{"formula": "single Pt dopant replacing a host atom 1.8 Å under the Rh(100) surface", "xc": "BEEF-vdW on rescaled rev-vdW-DF2 geometries", "remark": "the same calculation in rev-vdW-DF2 missed its lab check on pure metals", "substitution energy of Pt for Rh relative to bulk Pt and bulk Rh [eV]": 0.02, "segregation energy relative to the equivalent site 3.7 Å below the surface (negative if this site is favored) [eV]": 0.06}
{"formula": "penetration of atomic oxygen into the silicon-terminated (111) surface of NiSi2", "case": "2.0 × 10¹⁴ O atoms/cm², migration from the most favorable site no deeper than 2.58 Å to the most favorable one 2.58–5.16 Å deep", "xc": "RPBE + harmonic transition-state theory on rescaled rev-vdW-DF2 geometries and vibrations", "remark": "not checked against measurements", "log10 k (k in s⁻¹) at 200 °C": 0.4, "log10 k (k in s⁻¹) at 300 °C": 2.6, "log10 k (k in s⁻¹) at 400 °C": 4.2}
{"formula": "clean Mo(110)", "case": "reaction C7H5O* + H2 → benzaldehyde + H* at a full inhibitor layer of benzaldehyde (bound by benzaldehyde → C7H5O* + ½ H2; 2.0 per nm²), in-plane cell area 1.54 nm², pressure of the gas 10 Pa", "xc": "transition-state theory on r2SCAN+rVV10", "remark": "this method missed its lab check on layers' densities and losses; a barrierless path may exist; the saddle covers only part of the step; the saddle may be that of another motion; the top comes before the co-reactant splits", "log10(r_net / s⁻¹) per site at 150 °C, competing reactions neglected": -30.3, "log10(r_net / s⁻¹) per site at 250 °C, competing reactions neglected": -20.8, "log10(r_net / s⁻¹) per site at 350 °C, competing reactions neglected": -15.6, "log10(r_net / s⁻¹) per site at 450 °C, competing reactions neglected": -12.3}
{"formula": "amorphous TiO2 with 4.1 OH per nm²", "case": "reaction C5H13O3Si* + H2O → C5H14O3Si + OH* at a full inhibitor layer of trimethoxy(propyl)silane (bound by Si(nPr)(OMe)3 + H* → SiC5H13O2* + CH4O; 2.0 per nm²), 1.46 nm² cell", "xc": "optB88-vdW//r2SCAN+rVV10", "remark": "r2SCAN+rVV10 missed its lab check on layers' densities and losses; one patch of a glass that a learned potential made; the reference surface relaxed to a lower form", "ETS − EIS, with the adsorbed state as initial state (IS) [eV]": 1.26, "ΔE‡ relative to the separated reactants [eV]": 0.42, "adsorbed-product state energy with respect to the isolated reactants [eV]": 0.16, "ΔE_rxn (separated reactants → separated products) [eV]": 1.53, "desorption energy E_des of the gas-phase product [eV]": 1.38}
{"formula": "amorphous phase of In-Ga-Zn-O with 3:1:1 cation stoichiometry", "case": "O atom (of a hydroxyl; neighbours In at 2.20 Å (which has 5 O), In at 2.21 Å (6 O), In at 2.38 Å (6 O); H at 1.009 Å; 1.01 Å from the defect) at interstitial H (charge +1; as a hydroxyl; nearest metals In at 2.6 Å, In at 2.6 Å, In at 2.8 Å, In at 2.9 Å and In at 3.1 Å)", "xc": "HSE06 on r2SCAN geometries", "remark": "such values missed their lab check; a learned potential made the glass", "oxygen-17 quadrupolar coupling C_Q [MHz]": -3.58, "EFG asymmetry parameter η": 0.53}
{"formula": "diamond cubic Si", "sg": "Fd-3m", "case": "interstitial Au, charge +1", "xc": "HSE06", "remark": "from a small supercell, whose images affect the defect strongly; rough, as an atom is too loosely held to be harmonic", "longitudinal force constant ΦL(Au–Si) for the 6 Si atoms nearest to Au [eV/Å²]": 6.0}
{"formula": "β-Si3N4(0001) with 6.0 NH2 and 6.0 NH per nm²", "case": "F atom (in F4H3MoN2; bonded to Mo; accepting 2 H bonds from N; one of 3 alike) of the adsorbed product of the step N-MoF5* + N2H4 → N-MoF4(NHNH2)* + HF (earlier: MoF6 binds at N-H and loses F as HF), coverage 0.67 per nm²", "xc": "HSE06 ΔSCF on r2SCAN+rVV10 geometries", "remark": "its lab check passed, but had no case like this; the product may have lower forms", "F 1s core-level binding energy (CLBE, from the surface's pre-adsorption vacuum level, aligned to one measured peak) [eV]": 687.26}
{"formula": "one Se atom on free-standing monolayer h-BN with a single N vacancy", "case": "the relaxed defect's two sides differ, and one is called the upper, where it lands from below", "xc": "r2SCAN+rVV10", "height above the sheet's mid-plane [Å]": -1.59, "Se Bader charge [e]": -0.93, "magnetic moment in the PAW sphere of Se [μB]": 0.07, "nearest-neighbor distance from guest Se to sheet B [Å]": 2.06, "maximum displacement d_max of any atom in the sheet [Å]": 0.66, "net spin moment [μB]": 1}